Calculated properties

unsupported (110) nanosheet of 16 cation layers taken from cubic rock-salt AlN (Fm-3m), uncovered surfaces
functional: r2SCAN+rVV10
remark: not checked against measurements
effective coordination number (ECoN) of cation layer 7, counted from the surface (average of the two surfaces): 6.0
effective coordination number (ECoN) of cation layer 8, counted from the surface (average of the two surfaces): 6.0